DFT results

Task: estimate the r2SCAN+rVV10//rev-vdW-DF2 result for the reaction CH3CH2CH2CH* → CH3CH2CH2C* + H* on Rh(111) (remark: the same calculation in rev-vdW-DF2 missed its lab check; the slab's lower magnetic state isn't used).
Answer: Ea from the adsorbed reactant 0.02 eV

Q: What does optB88-vdW//rev-vdW-DF2 give for cleavage of adsorbed cyclo[CH(SiI)CHCHCHCH] into adsorbed cyclopentadienyl and adsorbed SiI on the mixed Ni/Si-terminated NiSi(111) surface (remark: the same calculation in rev-vdW-DF2 missed its lab check; the barrier may be too low, as DFT didn't follow the whole path)?
A: The Ea from the adsorbed reactant is 0.50 eV.

Q: What does r2SCAN+rVV10//rev-vdW-DF2 give for CHCHCHCHCH* → CHCHCCHCH* + H* on Ni(111) (remark: the same calculation in rev-vdW-DF2 missed its lab check)?
A: The Ea from the adsorbed reactant is 0.24 eV.

Q: What does RPBE//rev-vdW-DF2 give for the step RuO(L)* → Ru(L)* + O* on Ru(10-15) (L = N,N'-dimethylacetamidinate) (Me-amd: N,N'-dimethylacetamidinate)?
A: The Ea from the adsorbed reactant is 0.56 eV.

Q: What does r2SCAN+rVV10//rev-vdW-DF2 give for CH3CCHCCH2* dissociation into CH2CCHCCH2* + H* on ScSi(010) (Sc/Si termination, c < a < b setting) (remark: the same calculation in rev-vdW-DF2 missed its lab check)?
A: The Ea from the adsorbed reactant is 1.15 eV.

Task: estimate the RPBE//rev-vdW-DF2 result for the reaction CCCHCHCCO* → CCHCHCC* + CO* on Mo(111) (remark: the saddle has no imaginary mode on a rigid slab).
Answer: Ea from the adsorbed reactant 0.64 eV

Q: What does optB88-vdW//rev-vdW-DF2 give for surface decomposition of AlHBr2* to AlBr2* + H* on the Al termination of Al3Ta(110) (remark: the same calculation in rev-vdW-DF2 missed its lab check; the top lies below the separated reactants or products)?
A: The Ea from the adsorbed reactant is 0.57 eV and the TS energy vs. gas-phase reactant is -1.73 eV.

Q: What does rev-vdW-DF2 give for Ir(CH2CHCH2)2(CH2CCH2)(ads) → Ir(CH2CHCH2)2(ads) + CH2CCH2(ads) on Ir(211) (remark: this method missed its lab check)?
A: The Ea from the adsorbed reactant is 0.10 eV.

Q: What does RPBE//rev-vdW-DF2 give for the reaction SiOC(CH3)(CHC(CH3)(O))* → acac* + Si* on Ru/Si-terminated CsCl-type RuSi(110) (acac: acetylacetonate)?
A: The Ea from the adsorbed reactant is 1.38 eV.

Q: What does RPBE//rev-vdW-DF2 give for Mo(NH2)(HI)* → Mo(NH2)* + HI* on the Mo/N-terminated β-Mo2N(001) surface?
A: The Ea from the adsorbed reactant is 0.47 eV.

Task: estimate the RPBE//rev-vdW-DF2 result for the reaction SiI3CH2CHCH2* → SiI2CH2CHCH2* + I* on Co/Si-terminated CoSi(100).
Answer: Ea from the adsorbed reactant 0.25 eV and TS energy vs. gas-phase reactant -0.28 eV

Q: What does rev-vdW-DF2 give for the decomposition of the SiN adsorbate to N and Si adatoms on mixed Al/Ir-terminated IrAl(110) (remark: this method missed its lab check)?
A: The Ea from the adsorbed reactant is 0.72 eV.